{"compound": "La₇Co₂Ag₂", "space_group": "Imm2", "method": "r²SCAN", "number of electrons in occupied 5d states per La atom": 2.3, "centre of gravity of the occupied La 5d states with respect to the Fermi energy [eV]": -1.37, "number of electrons in occupied 4f states per La atom": 0.1, "centre of gravity of the occupied La 4f states with respect to the Fermi energy [eV]": -1.14, "number of electrons in occupied 3d states per Co atom": 7.9, "centre of gravity of the occupied Co 3d states with respect to the Fermi energy [eV]": -1.43}
{"compound": "Pb₄(BO₃)₂(SO₄)", "space_group": "P2₁/c", "method": "r²SCAN", "number of electrons in occupied 3p states per S atom": 1.2, "S 3p-band center vs. VBM (occupied states) [eV]": -6.63, "number of electrons in occupied 2p states per O atom": 4.9, "O 2p-band center vs. VBM (occupied states) [eV]": -3.11}
{"compound": "Bi₂(SeO₃)₃", "space_group": "P2₁/c", "method": "r²SCAN", "number of electrons in occupied 2p states per O atom": 4.9, "O 2p-band center vs. VBM (occupied states) [eV]": -2.67}
{"compound": "KNa₇Pb₂O₇", "space_group": "P2₁/c", "method": "r²SCAN", "number of electrons in occupied 2p states per O atom": 5.2, "O 2p-band center vs. VBM (occupied states) [eV]": -1.77}
{"compound": "NdPtGa", "space_group": "Pnma", "method": "r²SCAN", "number of electrons in occupied 4p states per Ga atom": 2.2, "centre of gravity of the occupied Ga 4p states with respect to the Fermi energy [eV]": -2.75}
{"compound": "ThSbSe", "space_group": "P4/nmm", "method": "r2SCAN+rVV10", "number of electrons in occupied 6d states per Th atom": 2.5, "number of electrons in occupied 5f states per Th atom": 0.7, "centre of gravity of the occupied Th 5f states with respect to the Fermi energy [eV]": -2.35, "number of electrons in occupied 5s states per Sb atom": 1.6, "centre of gravity of the occupied Sb 5s states with respect to the Fermi energy [eV]": -9.97, "number of electrons in occupied 5p states per Sb atom": 3.3}
{"compound": "RhCu₂Zn₆", "space_group": "C2/m", "method": "r²SCAN", "number of electrons in occupied 4d states per Rh atom": 8.8, "centre of gravity of the occupied Rh 4d states with respect to the Fermi energy [eV]": -2.40, "number of electrons in occupied 3d states per Cu atom": 9.8, "centre of gravity of the occupied Cu 3d states with respect to the Fermi energy [eV]": -3.45, "number of electrons in occupied 3d states per Zn atom": 10, "centre of gravity of the occupied Zn 3d states with respect to the Fermi energy [eV]": -7.85}
{"compound": "Sr₂MgAu₄Si₃", "space_group": "P4̄m2", "method": "r²SCAN", "number of electrons in occupied 5d states per Au atom": 9.7, "centre of gravity of the occupied Au 5d states with respect to the Fermi energy [eV]": -5.39, "number of electrons in occupied 3p states per Si atom": 3.5, "centre of gravity of the occupied Si 3p states with respect to the Fermi energy [eV]": -3.22}
{"compound": "Bi₂NiSnO₆", "space_group": "P2₁/c", "method": "r2SCAN+U", "number of electrons in occupied 5s states per Sn atom": 0.6, "Sn 5s-band center vs. VBM (occupied states) [eV]": -6.98, "number of electrons in occupied 5p states per Sn atom": 0.9, "Sn 5p-band center vs. VBM (occupied states) [eV]": -4.58, "number of electrons in occupied 2p states per O atom": 5.1, "O 2p-band center vs. VBM (occupied states) [eV]": -2.85}
{"compound": "AcPd₄Cd", "space_group": "F4̄3m", "method": "r²SCAN", "number of electrons in occupied 6d states per Ac atom": 2.5, "centre of gravity of the occupied Ac 6d states with respect to the Fermi energy [eV]": -2.51, "number of electrons in occupied 5f states per Ac atom": 0.5, "centre of gravity of the occupied Ac 5f states with respect to the Fermi energy [eV]": -2.42, "number of electrons in occupied 4d states per Pd atom": 9.3, "centre of gravity of the occupied Pd 4d states with respect to the Fermi energy [eV]": -2.50}
{"compound": "YPt3Sb", "space_group": "I4mm", "method": "r²SCAN", "number of electrons in occupied 4d states per Y atom": 2.0, "centre of gravity of the occupied Y 4d states with respect to the Fermi energy [eV]": -3.28, "number of electrons in occupied 5d states per Pt atom": 9.0, "centre of gravity of the occupied Pt 5d states with respect to the Fermi energy [eV]": -3.67, "number of electrons in occupied 5s states per Sb atom": 1.6, "centre of gravity of the occupied Sb 5s states with respect to the Fermi energy [eV]": -10.67}
{"compound": "Ba₃InIr₂O₉", "space_group": "P6₃/mmc", "method": "r²SCAN", "number of electrons in occupied 5d states per Ir atom": 6.5, "centre of gravity of the occupied Ir 5d states with respect to the Fermi energy [eV]": -4.24, "number of electrons in occupied 2p states per O atom": 5.0, "centre of gravity of the occupied O 2p states with respect to the Fermi energy [eV]": -3.55}
{"compound": "Am2OI3", "space_group": "C2/m", "method": "r2SCAN+rVV10", "number of electrons in occupied 5p states per I atom": 5.1, "centre of gravity of the occupied I 5p states with respect to the Fermi energy [eV]": -2.99}
{"compound": "Ca₂Pd₄AuGa₃", "space_group": "P4̄m2", "method": "r²SCAN", "number of electrons in occupied 4d states per Pd atom": 9.4, "centre of gravity of the occupied Pd 4d states with respect to the Fermi energy [eV]": -3.31, "number of electrons in occupied 5d states per Au atom": 9.7, "centre of gravity of the occupied Au 5d states with respect to the Fermi energy [eV]": -4.67, "number of electrons in occupied 4s states per Ga atom": 1.4, "centre of gravity of the occupied Ga 4s states with respect to the Fermi energy [eV]": -6.48}
{"compound": "YZrSi", "space_group": "P4/nmm", "method": "r²SCAN", "number of electrons in occupied 4d states per Y atom": 2.0, "centre of gravity of the occupied Y 4d states with respect to the Fermi energy [eV]": -1.79, "number of electrons in occupied 4d states per Zr atom": 3.1, "centre of gravity of the occupied Zr 4d states with respect to the Fermi energy [eV]": -1.47, "number of electrons in occupied 3p states per Si atom": 3.2, "centre of gravity of the occupied Si 3p states with respect to the Fermi energy [eV]": -2.23}
{"compound": "RuSi", "space_group": "P2₁/c", "method": "r²SCAN", "number of electrons in occupied 4d states per Ru atom": 7.5, "centre of gravity of the occupied Ru 4d states with respect to the Fermi energy [eV]": -3.07, "number of electrons in occupied 3p states per Si atom": 2.6, "centre of gravity of the occupied Si 3p states with respect to the Fermi energy [eV]": -4.71}
{"compound": "NaCl-type MnN", "method": "r²SCAN", "number of electrons in occupied 3d states per Mn atom": 5.2, "centre of gravity of the occupied Mn 3d states with respect to the Fermi energy [eV]": -3.88, "number of electrons in occupied 2p states per N atom": 4.4, "centre of gravity of the occupied N 2p states with respect to the Fermi energy [eV]": -5.06}
{"compound": "CsZnSnBr₅", "space_group": "C2/c", "method": "r2SCAN+rVV10", "number of electrons in occupied 5p states per Sn atom": 1.4, "number of electrons in occupied 4p states per Br atom": 5.5, "Br 4p-band center vs. VBM (occupied states) [eV]": -2.44}
{"compound": "Au₂CuSi", "space_group": "Imm2", "method": "r²SCAN", "number of electrons in occupied 5d states per Au atom": 9.7, "centre of gravity of the occupied Au 5d states with respect to the Fermi energy [eV]": -5.05, "number of electrons in occupied 3d states per Cu atom": 9.8, "centre of gravity of the occupied Cu 3d states with respect to the Fermi energy [eV]": -3.02, "number of electrons in occupied 3p states per Si atom": 3.1, "centre of gravity of the occupied Si 3p states with respect to the Fermi energy [eV]": -4.32}
{"compound": "U₄CoGa₁₂", "space_group": "Im3̄m", "method": "r²SCAN", "number of electrons in occupied 4s states per Ga atom": 1.0, "centre of gravity of the occupied Ga 4s states with respect to the Fermi energy [eV]": -6.18, "number of electrons in occupied 4p states per Ga atom": 1.8, "centre of gravity of the occupied Ga 4p states with respect to the Fermi energy [eV]": -3.07}
{"compound": "MgNi2AsO6", "space_group": "P1", "method": "r2SCAN+U", "number of electrons in occupied 3d states per Ni atom": 8.1, "Ni 3d-band center vs. VBM (occupied states) [eV]": -3.12, "number of electrons in occupied 4s states per As atom": 0.7, "As 4s-band center vs. VBM (occupied states) [eV]": -9.94, "number of electrons in occupied 4p states per As atom": 1.1, "As 4p-band center vs. VBM (occupied states) [eV]": -6.09}
{"compound": "CaBiNiO₅", "space_group": "P2₁/c", "method": "r2SCAN+U", "number of electrons in occupied 2p states per O atom": 5.0, "O 2p-band center vs. VBM (occupied states) [eV]": -2.30}
{"compound": "BaPdP₂", "space_group": "Cmcm", "method": "r²SCAN", "number of electrons in occupied 5p states per Ba atom": 6.0, "centre of gravity of the occupied Ba 5p states with respect to the Fermi energy [eV]": -13.08, "number of electrons in occupied 4d states per Pd atom": 9.2, "centre of gravity of the occupied Pd 4d states with respect to the Fermi energy [eV]": -3.56, "number of electrons in occupied 3p states per P atom": 3.9, "centre of gravity of the occupied P 3p states with respect to the Fermi energy [eV]": -3.19}
{"compound": "Ti₄ZnGaN₂", "space_group": "P6̄m2", "method": "r²SCAN", "number of electrons in occupied 4p states per Ga atom": 2.3, "centre of gravity of the occupied Ga 4p states with respect to the Fermi energy [eV]": -2.96, "number of electrons in occupied 2p states per N atom": 4.1, "centre of gravity of the occupied N 2p states with respect to the Fermi energy [eV]": -5.58}